Calculations on the etch step (*O)2SiF2 + HF(g) + H2O(g) → (*O)SiF3 + *OH + H2O(g) (HF breaking the Si-O back bond, with H2O as the proton's relay) on α-quartz SiO2(0001) with 9.7 geminal silanols per nm² (1.44 nm² cell) with rev-vdW-DF2//r2SCAN+rVV10 (remark: r2SCAN+rVV10 missed its lab check on barriers; a higher saddle may lie on the way; a lower path may exist; the saddle covers only a later part of the step; the saddle covers only part of the step) yield a backward barrier from the adsorbed product state of 0.51 eV.
With DD-RSH-CAM, we obtain for a B_N center in ordered Sc0.125Al0.875N (Cm) (an ordered alloy, on the 2a site with 4 Al neighbours at a mean 1.94 Å) a charge-state transition level (-1/-2) referenced to the VBM of 3.90 eV and a charge-state transition level (-1/-2) under the CBM of 2.11 eV.
Calculations on the etch step HCl(g) → Cl (on 1 Si) + H (on 1 N) (HCl splitting its H-Cl bond, starting over Si and N) on bare (10-10) surface of β-Si3N4 (1.32 nm² cell) with transition-state theory on HSE06-D3(BJ)//r2SCAN+rVV10 (remark: not checked against measurements; a barrierless path may exist) yield a log10 of the forward rate constant (s⁻¹) at 25 °C, starting from the adsorbed reactant of 10.3, a log10 of the forward rate constant (s⁻¹) at 250 °C, starting from the adsorbed reactant of 11.2 and a log10 of the forward rate constant (s⁻¹) at 600 °C, starting from the adsorbed reactant of 11.7.
With r2SCAN-D4/SMD//B3LYP-D4 with no outer waters and a literature proton hydration energy, we obtain for the acid dissociation [Rh(OH)(H2O)5]²⁺ ⇌ [Rh(OH)2(H2O)4]⁺ + H⁺ in water (remark: the same calculation in ωB97M-V/SMD missed its lab check; the method's mean absolute error on like measurements is 4.0 log units) a −log₁₀ Ka (T = 25 °C) of 0.0.